| Formula | Space group | Case | Functional | Result |
|---|---|---|---|---|
| Sr5Si2BrF | I4/mcm | - | DFT (r2SCAN) | volume per atom 31.9 A^3/atom |
| NaLi6V8B18F2 | P3m1 | - | DFT (r2SCAN) | formation enthalpy -0.90 eV/atom |
| SrY2Rh9 | R-3m | - | DFT (r2SCAN) | formation enthalpy -0.47 eV/atom |
| (102) AgCd2GaTe4 surface | I-42m | - | r²SCAN+rVV10 | ionisation energy 5.35 eV |
| Bi6Zr5Se16 | C2/m | - | rev-vdW-DF2, with faces that a learned potential relaxed and DFT didn't | formation energy of a 5 nm nanoparticle from MLIP-relaxed slabs (no DFT relaxation) -0.748 eV/atom |
| (111) NiScAlO4 surface | P4122 | - | r²SCAN+U | surface energy σ 1.85 J m⁻² |
| Bi2Ge2O7 | I-42d | Ga dopant on a Ge site (Ga_Ge) | the study of a defect (r²SCAN, against HSE06's band edges) | ΔHf of the defect at EF = E_VBM + Eg/2 in its most favorable growth limit -0.13 eV |
| Co3AlB | Pm-3m | - | DFT (r2SCAN) | calculated density 6.77 g/cm3; energy relative to the most stable decomposition products 190 meV per atom; E_coh 4.93 eV/atom; N(EF) 0.34 per eV per atom |
| BaSrMg4Mn2Rh3Pd4 | Cm | - | r²SCAN+rVV10 | calculated density 6.45 g/cm3; E_coh 4.07 eV/atom; N(EF) 0.45 per eV per atom |
| W3TeF16 | P1 | - | r²SCAN+rVV10 | volume per atom 15.8 A^3/atom |
| Sr5Cr2N6 | C2/c | - | DFT (r2SCAN) | bulk modulus B 86 GPa |
| KNiH9C2O10 | P-1 | - | r²SCAN+U | calculated density 2.35 g/cm3; energy relative to the most stable decomposition products 0 meV per atom |
| (001) RbNi18Al12Te2 surface | P4/mmm | non-spin-polarized | DFT (r2SCAN) | surface energy σ 0.30 J m⁻² |
| MgZnBeTe3 | P61 | - | r²SCAN+rVV10 | formation enthalpy -0.64 eV/atom |
| Ni48Ag13Ge17 | P3 | - | DFT (r2SCAN) | calculated density 9.41 g/cm3; energy relative to the most stable decomposition products 47 meV per atom; E_coh 4.35 eV/atom; N(EF) 0.49 per eV per atom |
| Hf3N | P6322 | - | DFT (r2SCAN) | formation enthalpy -1.05 eV/atom |